Computed values

Compound; Symmetry; Functional; Electron band mass [m0]
rhombohedral PrSI; R-3m; r²SCAN+rVV10; 1.30